Simulation summary

r2SCAN meta-GGA predicts that cubic Ta2Ga2Cu3CaO12 (Pn-3, No. 201) (300 K) has a median free path (heat carriers) of 59 nm, a median speed (heat carriers) of 3.4 km/s and a median lifetime (heat carriers) of 15 ps.

r2SCAN meta-GGA predicts that cubic Zn3Zr3N (Fd-3m, No. 227) (600 K) has a median free path (heat carriers) of 16 nm, a median speed (heat carriers) of 2.9 km/s and a median lifetime (heat carriers) of 5.5 ps.

r2SCAN+U gives tetragonal CrGeWO6 (P42nm, No. 102) (300 K) a median free path (heat carriers) of 160 nm, a median speed (heat carriers) of 3.7 km/s and a median lifetime (heat carriers) of 35 ps.

r2SCAN+rVV10 predicts that HfGeS3 (Pnma) (at 300 K) has a median free path (heat carriers) of 22 nm, a median speed (heat carriers) of 1.8 km/s and a median lifetime (heat carriers) of 11 ps.

r2SCAN meta-GGA gives hexagonal MgO (P63/mmc, No. 194) (300 K) a median free path (heat carriers) of 14 nm, a median speed (heat carriers) of 4.8 km/s and a median lifetime (heat carriers) of 2.8 ps.

r2SCAN+U predicts that Ca3Mn2Si3O12 (I41/a) (at 600 K) has a median free path (heat carriers) of 7.3 nm, a median speed (heat carriers) of 4.0 km/s and a median lifetime (heat carriers) of 1.5 ps.

r2SCAN meta-GGA gives triclinic AlPSeS3 (P1, No. 1) (600 K) a median free path (heat carriers) of 22 nm, a median speed (heat carriers) of 2.5 km/s and a median lifetime (heat carriers) of 8.1 ps.

r2SCAN meta-GGA predicts that Zn(IO3)2 (P21) (at 300 K) has a median free path (heat carriers) of 16 nm, a median speed (heat carriers) of 2.0 km/s and a median lifetime (heat carriers) of 7.2 ps.